MoS$_{3}$ (Pnma) / rev-vdW-DF2 / harmonic average of the effective mass of holes over crystal directions: 0.932 m0
Sc$_{2}$C (P-3m1), at p = 8 GPa / PET-OMAD-S (machine-learned potential) / cell volume per atom: 15.9 A^3/atom
Pd$_{2}$GaS$_{3}$ (Cm) / MACE-MPA-0 (machine-learned potential) / cell volume per atom: 19.4 A^3/atom
Zn2Co (C2/m) / r2SCAN / cell volume per atom: 12.2 A^3/atom
YIrGe$_{2}$ (Cmcm), at p = 9 GPa / r²SCAN+SOC / density of electronic states g(E) within roughly 0.2 eV on either side of the Fermi level: 0.374 states/eV per atom
Mn$_{3}$IrRhSe$_{8}$ (Cm), at p = 1 GPa / r2SCAN (remark: not the ground state) / theoretical band-gap energy: 0.00 eV
IrNi$_{5}$ (C2/m), uniaxially strained by +1.6% along [001] / PBEsol / cell volume per atom: 11.1 A^3/atom
Hf$_{3}$ZrS$_{7}$Se (P3m1) / rev-vdW-DF2 / cell volume per atom: 22.4 A^3/atom